Computed values

Crystal & Functional & Result \\
\hline
Ag$_2$O(110) on top of Ag$_2$SiO$_3$(001) & r²SCAN+rVV10 & work of separation 1.54 J/m²; shortest distance across 2.22 Å; interface dipole -0.07 eV \\
Sb$_2$Te(0001) on top of YbIn(110) & r²SCAN+rVV10 & work of separation 0.93 J/m²; shortest distance across 2.92 Å; contact potential 0.56 eV \\